First-principles data

Ti2Cr2C3 (space group C2/m), (001) surface, 4.8 Å film by hybrid DFT (HSE06) => calculated energy gap 0.00 eV
V2NiCu (space group P4/mmm) by MACE-MPA-0 (machine-learned potential) => B_0 155 GPa